Calculated properties

With r²SCAN+rVV10, we obtain for triclinic C12H16N2O3 [P-1, no. 2] an effective hole mass along a direction 4° from the a axis of 1.8 m0 and a m_h* (15° from b*) of 22 m0.
Calculations on monoclinic Hg2P3Cl [C2/c, no. 15] with DFT-r2SCAN yield a m_h* (20° from c*) of 0.45 m0, a m_h* (∥ b) of 0.69 m0 and an effective mass of holes at an angle of 20° to [10−1] of 0.89 m0.
With DFT-r2SCAN, we obtain for Ca3Ga2As4 [Pnnm] an a-axis hole effective mass of 0.20 m0, an effective hole mass along the crystallographic c axis of 0.56 m0 and a m_h* (∥ b) of 0.61 m0.
Calculations on HgZnS2 [Cm] with DFT-r2SCAN yield a m_h* (∥ b) of 0.27 m0, a m_h* (21° from c*) of 0.88 m0 and an effective hole mass along a direction 21° from the a axis of 2.5 m0.